With r2SCAN, we obtain for a Zn atom (bonded to 4 O; 3.95 Å from the defect) at an O vacancy holding two H (charge 0; as two H on metals; the missing O was bonded to 2 In and 2 Ga; nearest metals Ga at 1.7 Å, Ga at 2.2 Å, In at 2.4 Å, In at 2.4 Å and Zn at 3.6 Å) in amorphous In-Ga-Zn oxide (In:Ga:Zn = 4:2:3) (remark: not checked against measurements; a learned potential made the glass; with the core hole its sign may differ) a Zn 1s XPS binding energy shift (initial-state approximation) referenced to the mean of all Zn sites in the defect-free film of -0.16 eV and a change in the atom's initial-state Zn 1s binding energy on introducing the defect of 0.02 eV.
With r2SCAN, we obtain for a Zn atom (bonded to 4 O; 3.52 Å from the defect) at an O vacancy (charge 0; the missing O was bonded to 2 Ga and 2 Zn; nearest metals Ga at 1.4 Å, Ga at 1.6 Å, Zn at 2.1 Å, Zn at 2.5 Å and Zn at 3.3 Å) in amorphous 1:3:6 indium-gallium-zinc oxide (remark: not checked against measurements; a learned potential made the glass; with the core hole its sign may differ) a Zn 1s XPS binding energy shift (initial-state approximation) referenced to the mean of all Zn sites in the defect-free film of -0.80 eV and a change in the atom's initial-state Zn 1s binding energy on introducing the defect of 0.05 eV.
Calculations on a Zn atom (bonded to 5 O; 3.19 Å from the defect) at an O vacancy holding one H (charge -1; as H on metal; the missing O was bonded to 2 Ga and 1 Zn; nearest metals Ga at 1.9 Å, Zn at 2.5 Å, Ga at 2.9 Å, Ga at 3.1 Å and In at 3.6 Å) in InGaZnO4 (amorphous) with r2SCAN (remark: not checked against measurements; a learned potential made the glass; metals trap two of the electrons, and in HSE06 such forms are almost never as stable as charge +1; includes a lasting rearrangement of the glass; without the cell's charged background, about 0.2 eV higher per unit of positive charge; with the core hole its sign may differ) yield a Zn 1s XPS binding energy shift (initial-state approximation) referenced to the mean of all Zn sites in the defect-free film of -0.19 eV and a change in the atom's initial-state Zn 1s binding energy on introducing the defect of 0.16 eV.
With r2SCAN, we obtain for a Zn atom (bonded to 4 O; 3.30 Å from the defect) at interstitial H (charge -1; as H on metal; nearest metals Ga at 1.6 Å, Zn at 2.1 Å, Zn at 3.0 Å, In at 3.2 Å and Zn at 3.3 Å) in amorphous 1:1:2 indium-gallium-zinc oxide (remark: not checked against measurements; a learned potential made the glass; usually not the lowest form at this charge; includes a lasting rearrangement of the glass; without the cell's charged background, about 0.2 eV higher per unit of positive charge; with the core hole its sign may differ) a Zn 1s XPS binding energy shift (initial-state approximation) referenced to the mean of all Zn sites in the defect-free film of 0.05 eV and a change in the atom's initial-state Zn 1s binding energy on introducing the defect of 0.18 eV.
With r2SCAN, we obtain for a Zn atom (bonded to 4 O; 3.56 Å from the defect) at an O vacancy (charge 0; the missing O was bonded to 4 Zn; nearest metals Zn at 1.4 Å, Zn at 1.7 Å, Zn at 2.1 Å, Zn at 2.5 Å and Zn at 3.6 Å) in amorphous indium zinc oxide with an atomic In:Zn ratio of 1:5 (remark: not checked against measurements; a learned potential made the glass; with the core hole its sign may differ) a Zn 1s XPS binding energy shift (initial-state approximation) referenced to the mean of all Zn sites in the defect-free film of 0.28 eV and a change in the atom's initial-state Zn 1s binding energy on introducing the defect of 0.40 eV.
With r2SCAN, we obtain for a Zn atom (with a share of the trapped electrons; neighbours O at 1.87, 2.19 and 2.22 Å; nearest metal In at 2.46 Å; 2.41 Å from the defect) at an O vacancy holding one H (charge -1; as H on metal; the missing O was bonded to 1 In, 1 Ga and 2 Zn; nearest metals In at 1.9 Å, Ga at 1.9 Å, Zn at 2.4 Å, Zn at 2.4 Å and Zn at 3.4 Å) in amorphous In-Ga-Zn oxide (In:Ga:Zn = 2:1:3) (remark: not checked against measurements; a learned potential made the glass; it may ionize in a larger cell; metals trap two of the electrons, and in HSE06 such forms are almost never as stable as charge +1; without the cell's charged background, about 0.2 eV higher per unit of positive charge; with the core hole its sign may differ) a Zn 1s XPS binding energy shift (initial-state approximation) referenced to the mean of all Zn sites in the defect-free film of 1.30 eV and a change in the atom's initial-state Zn 1s binding energy on introducing the defect of 0.78 eV.
Calculations on a Zn atom (bonded to 4 O; 2.58 Å from the defect) at an O vacancy (charge +2; the missing O was bonded to 2 In and 2 Zn; nearest metals In at 2.1 Å, Zn at 2.6 Å, Zn at 2.6 Å, In at 2.7 Å and Zn at 3.2 Å) in amorphous indium zinc oxide with an atomic In:Zn ratio of 1:3 with r2SCAN (remark: not checked against measurements; a learned potential made the glass; includes a lasting rearrangement of the glass; without the cell's charged background, about 0.2 eV higher per unit of positive charge; with the core hole its sign may differ) yield a Zn 1s XPS binding energy shift (initial-state approximation) referenced to the mean of all Zn sites in the defect-free film of 0.10 eV and a change in the atom's initial-state Zn 1s binding energy on introducing the defect of 0.36 eV.
With r2SCAN, we obtain for a Zn atom (bonded to 4 O; 3.06 Å from the defect) at an O vacancy holding two H (charge 0; as two H on metals; the missing O was bonded to 2 In, 1 Ga and 1 Zn; nearest metals Zn at 1.9 Å, Ga at 2.1 Å, In at 2.5 Å, In at 3.1 Å and In at 3.6 Å) in amorphous 3:2:1 indium-gallium-zinc oxide (remark: not checked against measurements; a learned potential made the glass; with the core hole its sign may differ) a Zn 1s XPS binding energy shift (initial-state approximation) referenced to the mean of all Zn sites in the defect-free film of 0.12 eV and a change in the atom's initial-state Zn 1s binding energy on introducing the defect of 0.02 eV.